DFT results

Task: estimate the PET-OMAD-S (machine-learned potential) result for CdZr3 [No. 223].
Answer: cell volume per atom 21.3 Å³ per atom

Task: estimate the r2SCAN result for AsGd2O8V [No. 51] (2 + 2 superlattice) (remark: doubtful).
Answer: average electron effective mass 2.84 m₀

Task: estimate the PBEsol result for MgAl2S4 [I-4].
Answer: formation energy -1.19 eV per atom

Task: estimate the LDA result for VPd2 [Immm].
Answer: density of states within about 0.4 eV of the Fermi energy 0.803 states/eV per atom

Task: estimate the r2SCAN result for Zr2Al3 [Fdd2].
Answer: calculated bandgap energy 0.00 eV

Task: estimate the r2SCAN result for ordered MnCoSi0.5Ge0.5 [No. 187] (1 + 1 superlattice).
Answer: magnetic moment 1.40 μB per atom

Q: What does PBEsol give for ordered Li2Si0.5Ge0.5Te3 [No. 25] (1 + 1 superlattice)?
A: The formation energy is -0.46 eV per atom.

Q: What does PBEsol give for CoIrMn2Pt4 [No. 123] (1 + 1 superlattice)?
A: The formation energy is -0.20 eV per atom.